DFT results

hybrid DFT (HSE06) predicts that the V_N–Si_B center in h-BN (at the measured lattice, charge +1, spin 1/2, about C2 symmetry, nucleus: B with 3 N at 1.44 to 1.47 Å, 2.45 Å from the atom with the most spin, mean of 2 alike) (remark: in a test radical the isotropic part was over 25% off the all-electron value) has a ¹¹B isotropic HFCC of 6.09 MHz and an A_dip(¹¹B) (A∥ = A_iso + 2A_dip) of 0.96 MHz.